Computed values

According to HSE06 ΔSCF, a Hf atom (bonded to 5 O at 1.93 to 2.36 Å; 4.0 Å from the defect's centre; 0.7 Å into the amorphous HfO2 from the interface) at an O vacancy with added H (charge +3; 0.9 Å into the amorphous HfO2 from the interface) in a stack of a-HfO$_2$/a-SiO$_2$ stack (remark: atoms' shifts narrowly missed their lab check; one small model of the interface; includes a wider rearrangement of the stack; atoms move off their sites; the passivant doesn't stay bonded at the defect; the frozen core made Hf's shifts 21% too large in test molecules) has a core-level Hf 4f binding-energy shift (relative to the mean line inside the amorphous HfO2 without the defect) of 1.06 eV.